r2SCAN+rVV10 predicts that the Fe_Ir defect in monoclinic MgIrP (P21/c) (sublattice concentration 1/8) has a ΔE_sub of 1.3 eV.
DFT-r2SCAN gives Ag substituting for Au in TiAu2 (I4/mmm) (1 in 18) a ΔE_sub of 0.7 eV.
SOGGA gives the As_Si defect (site 2 of 3) in orthorhombic Y2Ir3AuSi4 (C222) (sublattice concentration 1/12) (remark: doubtful: it includes the strain energy of another functional's geometry) a ΔE_sub of 0.8 eV.
MS-B86bl predicts that the Zn_Co defect in B2 CoSi (sublattice concentration 1/16) (remark: doubtful: it includes the strain energy of another functional's geometry) has a ΔE_sub of 3.5 eV.
DFT-r2SCAN predicts that the Mg_Ca defect in tetragonal SrCaNb2O6 (I-42m) (sublattice concentration 1/4) has a ΔE_sub of 2.4 eV.
PBEsol+D3 gives the Si_N defect in rhombohedral P4N3Cl11 (R3) (sublattice concentration 1/6) (remark: doubtful: it includes the strain energy of another functional's geometry) a ΔE_sub of 3.3 eV.
DFT (LDA) predicts that the Sn_Bi defect in tetragonal FeBi2 (I4/mcm) (sublattice concentration 1/16) (remark: doubtful: it includes the strain energy of another functional's geometry) has a ΔE_sub of -0.4 eV.
BLYP predicts that the Zr_V defect in trigonal Ta2VMoC2 (P3m1) (sublattice concentration 1/4) (remark: doubtful: it includes the strain energy of another functional's geometry) has a ΔE_sub of 0.0 eV.
DFT (LDA) gives the Nb_Pb defect in alpha-PbO (sublattice concentration 1/16) (remark: doubtful: it includes the strain energy of another functional's geometry) a ΔE_sub of -0.7 eV.
MACE-MPA-0 (machine-learned potential) predicts that the Pb_As defect in monoclinic AsP (P21/m) (sublattice concentration 1/16) (remark: doubtful: it includes the strain energy of another functional's geometry) has a ΔE_sub of 0.7 eV.
DFT-r2SCAN predicts that the Si_Ga defect in tetragonal Y2PdGa (P4/mmm) (sublattice concentration 1/8) has a ΔE_sub of 0.1 eV.
N12 gives Bi substituting for Sn (site 7 of 8) in Sn8Ge3Si5 (Pm) (1 in 16) (remark: doubtful: it includes the strain energy of another functional's geometry) a ΔE_sub of 0.7 eV.
DFT-r2SCAN predicts that the Ce_Ta defect (site 2 of 2) in 6R-TaS2 (sublattice concentration 1/8) (remark: doubtful: it includes the strain energy of another functional's geometry) has a ΔE_sub of 0.0 eV.
SCAN+rVV10 gives In substituting for Al (4-fold site) in CaPtAl4 (P21/m) (1 in 16) (remark: doubtful: it includes the strain energy of another functional's geometry) a ΔE_sub of 0.7 eV.
DFT-HSE06 gives the P_B defect in tetragonal LaRu2In2B (P4/mmm) (sublattice concentration 1/4) (remark: doubtful: it includes the strain energy of another functional's geometry) a ΔE_sub of -1.1 eV.
DFT-HSE06 gives Cd substituting for Ta (site 1 of 2) in 6R-TaSe2 (R3m) (1 in 8) (remark: doubtful: it includes the strain energy of another functional's geometry) a ΔE_sub of 2.6 eV.
rev-vdW-DF2 predicts that the As_Si defect (site 5 of 6) in triclinic Sn2Ge2Si3 (P1) (sublattice concentration 1/12) (remark: doubtful: it includes the strain energy of another functional's geometry) has a ΔE_sub of 0.2 eV.
DFT-HSE06 predicts that the Lu_La defect in cubic La2Sn2O7 (Fd-3m) (sublattice concentration 1/8) has a ΔE_sub of 0.2 eV.
DFT (LDA) gives the Cd_In defect in tetragonal Yb2Pd2In (P4/mbm) (sublattice concentration 1/6) a ΔE_sub of 0.4 eV.
AM05 predicts that the Ge_Bi defect (site 2 of 4) in tetragonal SrLa2Bi9 (P4/mmm) (sublattice concentration 1/18) (remark: doubtful: it includes the strain energy of another functional's geometry) has a ΔE_sub of 0.5 eV.
BEEF-vdW predicts that Si substituting for As in SrAsH (P21/m) (1 in 16) (remark: doubtful: it includes the strain energy of another functional's geometry) has a ΔE_sub of 2.1 eV.
DFT (LDA) gives the P_S defect (site 4 of 6) in trigonal ZrSn4S6Se4 (P3m1) (sublattice concentration 1/18) (remark: doubtful: it includes the strain energy of another functional's geometry) a ΔE_sub of 2.1 eV.
PET-OMat-S (machine-learned potential) gives the Ag_Pb defect (site 2 of 2) in orthorhombic Pb3CdTe4 (Cmmm) (sublattice concentration 1/12) a ΔE_sub of 0.9 eV.
DFT-HSE06 predicts that Al substituting for Si in BeSiSb2 (I-42d) (1 in 8) (remark: doubtful: it includes the strain energy of another functional's geometry) has a ΔE_sub of -0.1 eV.